First-principles data

SiH2(NEt2)2 adsorbed on bare Mo(110), coverage 0.65 per nm², reacted: split into SiC8H21N2 (on Mo) and H (on Mo), 1 C-H bond opened by vdW-DF2 (remark: the same calculation in r2SCAN+rVV10 missed its lab check; other products may be lower) → reactive adsorption energy relative to the gas-phase molecule (negative = exothermic) -1.62 eV
a-HfO2 (6.7 OH/nm²), reaction [C4H9S]* + HfCp2Cl2 → Cl* + [C4H9S]Hf(C5H5)2Cl (HfCp2Cl2 = dichlorobis(cyclopentadienyl)hafnium) at a full inhibitor layer of butanethiol (bound by BuSH + OH* → C4H9S* + H2O; 3.3 per nm²), 1.19 nm² surface unit cell, gas-phase pressure of 10 Pa by transition-state theory on optB88-vdW//r2SCAN+rVV10 (remark: not checked against measurements; an unconfirmed saddle; one patch of a glass that a learned potential made; the separated products may be too high; with estimated vibrations) → log10(r_net / s⁻¹) per site at 150 °C, competing reactions neglected -3.9, log10(r_net / s⁻¹) per site at 250 °C, competing reactions neglected -2.6, log10(r_net / s⁻¹) per site at 350 °C, competing reactions neglected -2.4
argon–selenium neutral-atom pair in isolation, lowest state found, impact parameter b = 0, vs. E_cm by scalar-relativistic r2SCAN (remark: not checked against measurements) → distance of closest approach at 1 eV 2.403 angstrom, distance of closest approach at 3 eV 1.894 angstrom, distance of closest approach at 10 eV 1.578 angstrom, distance of closest approach at 30 eV 1.317 angstrom, distance of closest approach at 100 eV 1.034 angstrom, distance of closest approach at 300 eV 0.765 angstrom
amorphous indium gallium oxide with an atomic In:Ga ratio of 1:2, O atom (bonded to 1 In and 2 Ga; 2.65 Å from the defect) at an O vacancy holding one H (charge -1; as H on metal; the missing O was bonded to 2 In and 2 Ga; nearest metals Ga at 1.9 Å, Ga at 2.4 Å, In at 2.5 Å, In at 2.6 Å and In at 2.7 Å) by r2SCAN (remark: such values missed their lab check; a learned potential made the glass; metals trap two of the electrons, and in HSE06 such forms are almost never as stable as charge +1) → ¹⁷O quadrupole coupling C_Q (eQV_zz/h) 5.55 MHz, electric-field-gradient (EFG) asymmetry η 0.25
the reaction Ir(MeCp)(cod)* → Ir(cyclo[CCH2CH2CHCHCH2CH2CH])(MeCp)* + H* on Ir(111) precovered with 0.6 (MeCp) per nm², 1.61 nm² cell, cod: 1,5-cyclooctadiene by harmonic transition-state theory on rev-vdW-DF2 (remark: this method missed its lab check on clean surfaces' barriers; may be too fast, as any rise to the separated fragments isn't counted) → log10 k_fwd (s⁻¹) at 200 °C 7.8, log10 k_fwd (s⁻¹) at 300 °C 8.4, log10 k_fwd (s⁻¹) at 400 °C 8.9
wurtzite AlN in P63mc, interstitial C, charge +1, spin 1/2, about Cs symmetry, nucleus: Al with 3 N at 1.85 to 1.86 Å and 1 C at 1.95 Å, 2.72 Å from the atom with the most spin, mean of 2 alike by r2SCAN on HSE06 geometries (remark: the isotropic part lacks core polarization) → ²⁷Al isotropic hyperfine coupling constant 136 MHz, ²⁷Al anisotropic hyperfine constant b (A∥ = a + 2b) 14.6 MHz
amorphous gallium zinc oxide with an atomic Ga:Zn ratio of 1:5, Zn atom (neighbours O at 1.90, 1.96, 2.01 and 2.10 Å; nearest metal Ga at 2.95 Å; 2.63 Å from the defect) at interstitial H (charge +1; as a hydroxyl; nearest metals Zn at 2.4 Å, Zn at 2.6 Å, Zn at 2.6 Å, Zn at 3.0 Å and Ga at 3.0 Å) by HSE06 ΔSCF on r2SCAN geometries (remark: not checked against measurements; a learned potential made the glass; without the cell's charged background, about 0.2 eV higher per unit of positive charge) → ΔBE(Zn 2p) relative to the Zn mean in the defect-free film 0.04 eV
antipolar orthorhombic (Pbca) HfO2 with Al on 12.5% of the cation sites and compensating vacancies on 3.12% of the O sites, with the dopants filling adjacent cation planes in turn, normal to the polar phase's a axis, stress-free, Hf28Al4O62 cell by HSE06 on r2SCAN+rVV10 geometries (remark: not checked against measurements) → highest occupied level relative to that of the polar Pca2_1 phase, aligned at the anions 0.09 eV, conduction band minimum relative to that of the polar Pca21 phase (aligned at the anions) -0.19 eV
monoclinic Ga2O3, Be_Ga center, charge -1, on the Ga site with 4 O at 1.84 to 1.87 Å, atom: O with 1 Be at 1.68 Å and 2 Ga at 1.92 Å, 1.7 Å from the defect by r2SCAN → ground-state q_Bader(O) -1.42 e, change in O Bader charge relative to the perfect crystal -0.12 e
gaseous trihydrido(trimethylamine)aluminium (AlH3(NMe3)), N atom (bonded to 3 C and Al), isolated, in vacuum by r2SCAN on r2SCAN+rVV10 geometries → ground-state partial charge on N from Bader analysis -1.27 e, Bader charge on N in the core-hole state, including the charge of the hole -1.22 e
C2H4(ads) → CH2CH(ads) + H(ads) on NiAl(110) with mixed Al/Ni termination by optB88-vdW//rev-vdW-DF2 (remark: the same calculation in rev-vdW-DF2 missed its lab check) → activation barrier relative to the adsorbed reactant 1.01 eV, E_TS relative to the gas-phase reactant 0.57 eV
Si-doped polar orthorhombic HfO2 (Pca2₁) with Si on 6.25% of cation sites, film constrained in plane to the (111) net of the polar phase, biaxially strained by -2%, own lowest-energy orientation, alloy modeled by one Hf30Si2O64 SQS by r2SCAN+rVV10 → effective coordination number of Si 5.3, mean bond length at Si sites 1.789 angstrom, effective coordination number of Hf 6.4, mean bond length at Hf sites 2.104 angstrom, effective coordination number of O 3.1, mean bond length at O sites 2.069 angstrom
aqueous half-reaction [Ru(HO2)(H2O)5]³⁺ + e⁻ ⇌ [Ru(HO2)(H2O)5]²⁺, ligand, in any protonation state: peroxide by ωB97M-V/C-PCM//B3LYP-D4 with no outer waters and a literature proton hydration energy (remark: the same calculation in ωB97M-V/SMD missed its lab check; a structure keeps a stray imaginary mode; a ligand is largely a radical, so the oxidation state is only formal) → E° vs SHE 2.81 V
tetragonal PbTiO3, Nb_Ti center by HSE06 (remark: a further charge may be stable; this method missed its lab check) → maximum stable charge state 1 e, minimum stable charge q_min 0.00 e
amorphous SiO2 with a surface OH density of 4.1 nm⁻², cell's unreacted O-H bonds (4, held in place) around the step O-H* + SiCl4 → O-SiCl3* + HCl, slab model with a cell area of 1.5 nm² by PBEsol Born charges (remark: not checked against measurements; one small patch, and a learned potential made the glass; rough, from few k-points) → total infrared stretching intensity before the reaction step, polarised perpendicular to the surface 34 km/mol
a-InGaZnO4 (cooling rate 270 K/ps), O atom (bonded to 1 In, 1 Ga and 2 Zn at 1.83 to 2.50 Å), defect-free quenched configuration #7 by LAK on r2SCAN geometries (remark: such values missed their lab check; a learned potential made the glass) → ¹⁷O quadrupole coupling C_Q (eQV_zz/h) -3.36 MHz
perovskite CaHfO3, (111) film at -2% biaxial strain, space group P21/c by r2SCAN+rVV10 (remark: not checked against measurements) → average distance from Ca to its bonded neighbors 2.420 angstrom, shortest Ca bond length 2.292 angstrom, effective coordination number of Ca 6.4, maximum displacement of calcium atoms from their ideal sites 0.31 angstrom, average distance from Hf to its bonded neighbors 2.070 angstrom, shortest Hf bond length 2.059 angstrom
amorphous form of In2O3, In atom (with a share of the trapped electrons; neighbours O at 2.12, 2.15, 2.28, 2.28 and 2.44 Å; nearest metal In at 3.09 Å; 2.09 Å from the defect) at an O vacancy (charge 0; the missing O was bonded to 3 In; nearest metals In at 1.7 Å, In at 2.1 Å, In at 2.3 Å, In at 3.3 Å and In at 4.0 Å) by r2SCAN (remark: a learned potential made the glass; the structure isn't a minimum in HSE06; it may ionize in a larger cell) → increase in s-electron count within the atomic sphere relative to the same atom without the defect 0.05
amorphous phase of In-Ga-Zn-O with 1:1:4 cation stoichiometry, Zn atom (bonded to 4 O; 2.48 Å from the defect) at an O vacancy (charge 0; the missing O was bonded to 1 In, 1 Ga and 1 Zn; nearest metals Ga at 1.4 Å, In at 1.8 Å, Zn at 2.5 Å, In at 3.5 Å and In at 3.5 Å) by r2SCAN (remark: such values missed their lab check; a learned potential made the glass) → ⁶⁷Zn quadrupolar coupling constant C_Q 19.6 MHz, electric-field-gradient (EFG) asymmetry η 0.74
the gas-phase dissociation GaMe(OiPr) → GaMe + OiPr by ωB97M-V//ωB97X-D3(BJ) (remark: not checked against measurements) → ΔE_diss(0 K) 2.27 eV
fragmentation of adsorbed Ta(CH3)3 into Ta(CH3)2 and CH3 adspecies on Al-terminated Al3Ta(110) by rev-vdW-DF2 (remark: this method puts whole depositions too far uphill) → ΔE of reaction with adsorbates at infinite separation 0.12 eV
Ni(tmeda)Cl2 adsorbed on Ni/Si-terminated NiSi(111), tmeda: tetramethylethylenediamine by detailed balance with unit sticking on r2SCAN+rVV10//rev-vdW-DF2 (remark: the same calculation in rev-vdW-DF2 missed its lab check on binding energies; may be bound too weakly, as this method favours another spin) → base-10 logarithm of the desorption rate constant in s⁻¹ at 200 °C -5.5, base-10 logarithm of the desorption rate constant in s⁻¹ at 300 °C -1.7, base-10 logarithm of the desorption rate constant in s⁻¹ at 400 °C 1.0
dissociation of adsorbed cyclo[C(C(C)(CH3))CHCC(CH2)CHCH] into cyclo[C(C(C)(CH3))CCC(CH2)CHCH]* and H* on Ru(0001) by r2SCAN+rVV10//rev-vdW-DF2 (remark: not checked against measurements) → ΔE of reaction with adsorbates at infinite separation 0.34 eV
borophosphosilicate glass with three B and two P to 14 Si (modelled as Si28B6P4O75), one HCl molecule, at one cell's lowest site, centred 2.9 Å from the nearest atom of the undisturbed glass, closest contact H to O 1.61 Å, at rest by r2SCAN+rVV10 (remark: the glass is a bond-switching model; for the intact gas, which may also react with the glass) → highest harmonic normal-mode frequency of the gas species with the glass network fixed 2160 cm⁻¹, harmonic vibrational frequency of the guest's 2nd highest mode with the glass atoms frozen 720 cm⁻¹, 3rd highest harmonic normal-mode frequency of the gas species with the glass network fixed 620 cm⁻¹, 4th highest harmonic eigenfrequency of the guest with the glass immobilised 150 cm⁻¹, 5th highest harmonic eigenfrequency of the guest with the glass immobilised 90 cm⁻¹, 6th highest harmonic eigenfrequency of the guest with the glass immobilised 80 cm⁻¹